First-principles data

According to r2SCAN+D3(BJ), the (11-20) InGa4NAs4 surface [R3m, no. 160] (3.9 Å film) has an electron affinity of 3.43 eV. At the HISS level, the (100) Cu2SiSe3 surface [Imm2, no. 44] (11.7 Å film) shows an electron affinity of 4.81 eV. According to HISS, N substituting for O in a sheet of NiO2 (1 in 24) (remark: doubtful: the cell isn't fully relaxed) has an electron affinity of 7.25 eV. At the r2SCAN+D3(BJ) level, the (100) Si4C3Ge surface [Pmn2_1, no. 31] (8.0 Å film) shows an electron affinity of 4.53 eV. At the r2SCAN+SOC level, the (11-20) surface of W2MoSiC4 [P3m1] (4.7 Å film) shows an electron affinity of 4.51 eV. According to HSE06 hybrid DFT, a (110) film of Cs2NaTiBr6 (about 8 Å thick, with Cl for the outermost Br) has an electron affinity of 2.93 eV. According to sX-LDA, the (010) Al2Te3 surface [Cc, no. 9] (12.7 Å film) has an electron affinity of 4.14 eV. According to r2SCAN meta-GGA, the (001) surface of rutile HfO2 [P42/mnm] (6.4 Å film) has an electron affinity of 1.88 eV. When HfO2 (phase not stated) is measured, the electron affinity is 2.5 eV. According to HSE06+D3, an atomically thin sheet of Hf2Zr3Se10 [C2/m, no. 12] (1 layer) has an electron affinity of 4.93 eV. At the r2SCAN meta-GGA level, the (11-20) surface of Al4AsSb3 [P3m1] (8.5 Å film) shows an electron affinity of 3.73 eV. At the DFT (PBEsol) level, the (010) Mg2CdTe3 surface [Cc, no. 9] (6.8 Å film) shows an electron affinity of 3.65 eV. At the PBEsol+D3(BJ) level, the (001) surface of BeP2 [P21/c] (10.3 Å film) shows an electron affinity of 4.85 eV. According to DFT (PBEsol), the (001) CaV2O6 surface [C2/c, no. 15] (5.6 Å film) has an electron affinity of 5.52 eV. At the HISS+SOC level, an atomically thin sheet of HfSeHBr [R3m, no. 160] (3 layers) (remark: doubtful) shows an electron affinity of 6.38 eV. According to HISS, the (100) InGaNSb surface [Pmn2_1, no. 31] (7.6 Å film) (remark: doubtful: this k-mesh is coarse for a metal) has an electron affinity of 3.77 eV. At the TASK level, an atomically thin sheet of MnSnSe4 [P2/m, no. 10] (1 layer) shows an electron affinity of 5.58 eV. According to HSE06 hybrid DFT, the (010) Zn3Se2Te surface [Cc, no. 9] (6.1 Å film) has an electron affinity of 3.28 eV. At the BEEF-vdW level, the (001) IrBiSe surface [P2_1/c, no. 14] (9.5 Å film) shows an electron affinity of 4.64 eV. According to sX-LDA, the (001) Rb2CdF4 surface [I4/mmm, no. 139] (20.7 Å film) has an electron affinity of 1.79 eV. At the DFT-LDA level, the (11-20) Zr2N2Te surface [P6_3/mmc, no. 194] (7.3 Å film) shows an electron affinity of 4.59 eV. According to MS0, the (010) surface of Ga2AlAsTe3 [Cm] (4.1 Å film) has an electron affinity of 3.61 eV. According to HISS, the (100) surface of In2W3O12 [Pbcn] (13.5 Å film) has an electron affinity of 3.56 eV. According to r2SCAN meta-GGA, the (110) La2NSeF surface [C2/m, no. 12] (11.4 Å film) has an electron affinity of 2.32 eV. At the r2SCAN meta-GGA level, the (010) surface of ZnInNO [Pmc21] (5.8 Å film) (remark: doubtful: the cells may differ in a second way, such as a distortion that only some of them made, so their differences needn't come from the stated change) shows an electron affinity of 4.38 eV. At the HSE12 level, the (11-20) La2ZnVO6 surface [R-3, no. 148] (8.4 Å film) (remark: doubtful: this k-mesh is coarse for a metal) shows an electron affinity of 2.45 eV. At the HSE06 hybrid DFT level, the (100) surface of BaLaFeO4 [I4mm] (9.4 Å film) (remark: doubtful) shows an electron affinity of 2.29 eV. According to HISS, the (110) La2Ti2O7 surface [C2/m, no. 12] (11.6 Å film) has an electron affinity of 1.47 eV. According to DFT (PBEsol), the (10-11) RaAs2O6 surface [P-31m, no. 162] (10.4 Å film) (remark: doubtful: the cell isn't fully relaxed) has an electron affinity of 3.78 eV. At the HSEsol level, the (100) CsK4H5 surface [C2/m, no. 12] (11.7 Å film) shows an electron affinity of 0.99 eV. According to r2SCAN meta-GGA, a (11-20) film of Cs4KH5 (about 9 Å thick (on the ordered crystal's own axes), with Rb for the outermost Cs) has an electron affinity of 0.55 eV. At the HISS level, the (010) GdSeO3Cl surface [Pnma, no. 62] (7.0 Å film) shows an electron affinity of 2.15 eV. At the HSE06 hybrid DFT level, the (010) wolframite-type GaNbO4 surface (11.1 Å film) shows an electron affinity of 4.08 eV.